Computed values

Compound  System  Method  Remark  Result
amorphous GaZnO_x (Ga/Zn = 1/2)  Zn atom (bonded to 3 O at 1.89 to 1.96 Å), quenched structure 6, no defects  LAK on r²SCAN geometries  such values missed their lab check; a learned potential made the glass  zinc-67 quadrupolar coupling C_Q 49.0 MHz
thermal ALD of NiAl on Al-terminated NiAl(100) from Ni(EtCp)2, then Al(CH3)3, then H2  doses: 10 Pa for 2 s then 100 Pa for 10 s then 100 Pa for 10 s, with 5 s purges  a mean-field microkinetic model on RPBE//rev-vdW-DF2 (worse than guessing on published processes)  this model missed its lab check; the model has no sink for the precursor's carbon, so any that stays limits growth; no growth of NiAl, with solid C favoured; that may be false, as this functional puts deposition too far uphill; the co-reactant alone keeps depositing its own metal  net per-cycle Al growth at 300 °C 0.00 atoms/nm²; net per-cycle Ni growth at 300 °C 0.00 atoms/nm²